second transition structure in the aqueous cleavage of the silicon-silicon bond of SiH₂(SiH₃)-SiH₃ (a cluster model of silicon) by OH⁻, 6 further explicit waters, etchant at 1 mol/L, associative path; at this point: Si-Si breaks
functional: ωB97M-V/SMD//B3LYP-D4
Si-Si Wiberg bond order (bond to the leaving group): 0.40
intrinsic atomic orbital charge on the central Si: 0.70 e
intrinsic atomic orbital charge on the leaving Si: -0.11 e

(101) face of α-cristobalite (SiO₂) bearing 4.9 single silanols (≡Si–OH) per square nanometre, reaction O-Ta(NMe2)2(OH)2* + H2O → O-Ta(NMe2)(OH)3* + HNMe2 (co-reactant's ligand exchange; following O-H* + Ta(NMe2)5 → O-Ta(NMe2)4* + HNMe2 and then O-Ta(NMe2)4* + H2O → O-Ta(NMe2)3(OH)* + HNMe2 and then O-Ta(NMe2)3(OH)* + H2O → O-Ta(NMe2)2(OH)2* + HNMe2; the grafted Ta is bonded to one O and one OH of the surface), in-plane supercell area of 1.63 nm²
functional: HSE06-D3(BJ)//r2SCAN+rVV10 with a ωB97M-V cluster correction
remark: not checked against measurements
adsorption energy before reaction (negative if bound): -0.72 eV
reaction energy (from the separated reactants to the separated products): -0.09 eV
reaction energy (from the separated reactants to the adsorbed products, before desorption): -1.47 eV
desorption energy of the gaseous product: 1.38 eV